Compound & Symmetry & Theory & Result & experiment \\
\hline
ferroelectric lithium tantalate & R3c & r2SCAN & density 7.45 g/cm³; energy above competing phases -38 meV/atom; cohesive energy 6.53 eV/atom & density = 7450 kg/m³ (single crystal, trigonal 3m) \\
Ti3B4 & Immm & r2SCAN & density 4.58 g/cm³; energy above competing phases -5 meV/atom; cohesive energy 6.54 eV/atom; states at Fermi level 0.30 per eV per atom & density = 4.558 g/cm³ (X-ray density) \\
Zr2In2Pb5C & P-3m1 & r2SCAN & density 9.55 g/cm³; energy above competing phases 90 meV/atom; cohesive energy 4.04 eV/atom; states at Fermi level 0.52 per eV per atom & - \\
MgNi4Be3 & P4/mmm & r2SCAN & density 6.03 g/cm³; energy above competing phases 30 meV/atom; cohesive energy 4.32 eV/atom; states at Fermi level 0.28 per eV per atom & - \\
Tl3TaS4 & I-43m & r2SCAN & density 6.59 g/cm³; energy above competing phases -54 meV/atom; cohesive energy 4.07 eV/atom & - \\
La2Os2I & R-3m & r2SCAN+rVV10 & density 9.15 g/cm³; energy above competing phases -42 meV/atom; cohesive energy 6.09 eV/atom; states at Fermi level 0.90 per eV per atom & - \\
HgCdSiSe4 & I-4 & r2SCAN+rVV10 & density 6.05 g/cm³; energy above competing phases 4 meV/atom; cohesive energy 3.03 eV/atom & - \\
MgPd2Al & Fm-3m & PBEsol & density 7.48 g/cm³; states at Fermi level 0.37 per eV per atom & - \\
cubic sodium bismuthide & - & r2SCAN+rVV10 & density 4.27 g/cm³; energy above competing phases 10 meV/atom; cohesive energy 1.97 eV/atom & Na3Bi (P63/mmc): density = 3.7 g/cm³ (X-ray density) \\
BaZnSb2 & I4/mmm & r2SCAN & density 6.11 g/cm³; energy above competing phases 11 meV/atom; cohesive energy 2.89 eV/atom; states at Fermi level 0.13 per eV per atom & density = 6.12 g/cm³ (SrZnBi2 type, single crystal, X-ray density, X-ray diffraction) \\
BaBiPo2Te & P4/nmm & r2SCAN+rVV10 & density 7.88 g/cm³; energy above competing phases 22 meV/atom; cohesive energy 3.32 eV/atom; states at Fermi level 0.28 per eV per atom & - \\
CoSe2Cl2 & P2/m & HSE06+D3 & density 4.57 g/cm³ & - \\
Ti2BN & Cmcm & r2SCAN+rVV10 & density 4.99 g/cm³; energy above competing phases 17 meV/atom; cohesive energy 6.72 eV/atom; states at Fermi level 0.34 per eV per atom & - \\
SrAgBi2O6 & Cmmm & r2SCAN & density 7.51 g/cm³; cohesive energy 3.95 eV/atom; states at Fermi level 0.27 per eV per atom & - \\
CoGaO3 & R3c & r2SCAN+rVV10 & density 6.55 g/cm³; energy above competing phases 36 meV/atom; cohesive energy 5.04 eV/atom & - \\
TlBi & P4/mmm & r2SCAN+rVV10 & density 11.10 g/cm³; energy above competing phases 31 meV/atom; cohesive energy 2.44 eV/atom; states at Fermi level 0.51 per eV per atom & - \\